* non-crystalline InGaZnO₄, Ga atom (neighbours O at 1.89, 1.94, 1.97 and 2.00 Å; H at 1.59 Å; nearest metal Ga at 2.79 Å; 1.59 Å from the defect) at interstitial H (charge -1; as H on metal; nearest metals Ga at 1.6 Å, Zn at 1.8 Å, Ga at 2.9 Å, In at 3.0 Å and Ga at 3.2 Å): LAK ΔSCF on r2SCAN geometries (remark: not checked against measurements; a learned potential made the glass; usually not the lowest form at this charge; without the cell's charged background, about 0.2 eV higher per unit of positive charge) Ga 2p core-level binding energy shift relative to the Ga average in the defect-free film -0.10 eV
* rutile TiO2, (001) film clamped to the lattice of SnO2, space group I-4: r2SCAN+rVV10 (remark: not checked against measurements) strain energy relative to the unstrained cell 76.6 meV per formula unit, average in-plane normal stress (positive in tension) 9.4 GPa, epitaxial strain (biaxial, positive if tensile) 3.56 %
* CHCHCCHCHC* → CCHCHCCHC* + H* on Co(0001): optB88-vdW//rev-vdW-DF2 (remark: not checked against measurements) energy change of the surface reaction, each species adsorbed on its own 0.02 eV
* gas-phase reaction Si(vinyl)Cl3 → SiCl3 + vinyl: a collision-limit estimate on CCSD(T)//PBE0-D3(BJ) (remark: not checked against measurements) maximum possible log10 k∞ at 200 °C, k∞ in s⁻¹ -27.2, maximum possible log10 k∞ at 300 °C, k∞ in s⁻¹ -19.1, maximum possible log10 k∞ at 400 °C, k∞ in s⁻¹ -13.4
* HCl on clean Si(100)-p(2×2) with buckled dimers, adsorbed without dissociation, 0.85/nm²: CCSD(T)-corrected RPA+rSE//r2SCAN+rVV10 (remark: not checked against measurements; at best metastable, as a reacted form is lower in r2SCAN+rVV10) adsorbate binding energy E_b (more negative = stronger binding) -0.30 eV
* Ce-doped tetragonal HfO₂ (P42/nmc) with 3.12% of the cation sites substituted, zero pressure, one Hf₃₁CeO₆₄ SQS: r2SCAN+rVV10 (remark: this method missed its lab check) total energy difference with respect to the polar Pca2_1 polymorph 73.8 meV per formula unit
* anatase TiO2, (001) film strained 50% of the way to the lattice of LaNiO3, space group I41/amd, the ideal anatase cell's axes a ≤ b: PBEsol (remark: not checked against measurements) length of lattice vector a 3.783 Å, b-axis lattice constant 3.783 Å, length of lattice vector c 9.503 Å, volume per formula unit 33.99 Å^3
* hydrogenated amorphous silicon carbide (SiC:H) with 42% H (modelled as Si40C44H60), reaction Si-CH3 + NH3 → Si-NH2 + CH4 of one molecule with one Si-CH3 bond, at one 1.89 Å bond picked as typical, with the attacked Si bonded to 4 C, and the leaving C to 3 H and 1 Si at angles of 104°, 109° and 122° to the bond: PBE0-D3(BJ) on r2SCAN+rVV10 geometries (remark: barely checked against measurements; the glass is a bond-switching model; probably about 0.2 eV too low, to judge by coupled cluster on molecules) transition-state energy relative to the gas-phase molecule and pristine glass 2.40 eV, E_a (from the molecule's lowest state next to the bond) 2.76 eV
* adsorbate-free (111) surface of CoSi₂ with Si/Co/Si as its top three atomic layers, C atom (bonded to 3 H and N; one of 4 alike) of intact adsorbed SiH2(NMe2)2, adsorbed at a surface density of 0.91 × 10¹⁴ per cm²: r2SCAN ΔSCF on r2SCAN+rVV10 geometries (remark: its lab check passed, but had no case like this; partly dissociated, with a bond stretched by over 18%) carbon 1s electron binding energy below the Fermi level after calibration against a single experimental peak 285.25 eV
* the gas-phase dissociative ionization e⁻ + SbCl2Br → SbCl2 + Br⁺ + 2 e⁻: CCSD(T)//ωB97X-D3(BJ) (remark: not checked against measurements) reaction threshold energy from thermochemistry at 0 K 14.44 eV
* Al(N(CH₃)₂)(C₂H₅)(ad) dissociation to Al(N(CH₃)₂)(ad) + C₂H₅(ad) over Al₃Ta(110) with Al termination: optB88-vdW//rev-vdW-DF2 (remark: this method puts whole depositions too far uphill) energy change of the surface reaction, each species adsorbed on its own 0.79 eV
* a shorted capacitor of polar (Pca21) Hf0.5Zr0.5O2 (001) between W(110) electrodes, 8 cation planes thick, ordered alloy, bcc W strained to fit the film, abrupt single-domain model, polarization counted from cubic fluorite, with Ti in place of all the outermost cations at its top interface, polarized away from the top interface, at the interface that the polarization points toward: r2SCAN+rVV10 (remark: not checked against measurements) film–electrode spacing, measured from the outermost cations to the first electrode plane 2.56 Å, rumpling of the electrode's first atomic plane 0.33 Å, net charge of the nearer electrode half by Bader partitioning, normalised to interface area -0.07 e/nm², average atoms-in-molecules (AIM) charge q(O) of the film's outermost oxygen -1.26 e, largest outward offset of the film's O from its terminal cation layer 0.91 Å
* H₂ adsorbed on the fluorinated α-Al₂O₃(0001) surface with a bridging F density of 15.3 nm⁻², adsorbed without dissociation, 0.73/nm²: ωB97M-V//r2SCAN+rVV10 (remark: not checked against measurements) adsorbate binding energy E_b (more negative = stronger binding) -0.05 eV
* gas-phase dissociative electron attachment e⁻ + Zr(MeCp)(OMe) → Zr(OMe) + MeCp⁻: ωB97M-V//ωB97X-D3(BJ) (remark: not checked against measurements) reaction threshold energy from thermochemistry at 0 K 2.74 eV
* carbon–lanthanum neutral-atom pair in isolation, lowest electronic state found, unrestricted calculation: scalar-relativistic r2SCAN ⟨S^2⟩ at 0.45 Å separation 0.77, ⟨S^2⟩ at 0.5 Å separation 0.77, ⟨S^2⟩ at 0.6 Å separation 0.76, ⟨S^2⟩ at 0.7 Å separation 0.75, ⟨S^2⟩ at 0.8 Å separation 0.75, ⟨S^2⟩ at 0.9 Å separation 0.75
* amorphous SiCN:H with a hydrogen content of 21 at.% (simulation cell Si₄₆N₃₂C₂₆H₂₈), reaction Si-C + H2O → Si-OH + H-C of one molecule with one Si-C bond, a single 1.91 Å bond, picked for its low product energy, between the attacked Si (bound to 2 N, 2 C) and the leaving C (bound to 1 H, 3 Si, angles to the bond 84°, 114°, 122°): PBE0-D3(BJ) on r2SCAN+rVV10 geometries (remark: the glass is a bond-switching model; this glass's gap and easiest reactions may be those of defects) computed electronic gap of the cell at k = 0 before the gas molecule enters 3.19 eV, computed reactant-state energy gap of the cell at the Gamma point (molecule alongside) 3.19 eV, computed Γ-point band gap of the cell at the transition state 3.17 eV, computed supercell band gap at Γ in the product state 3.30 eV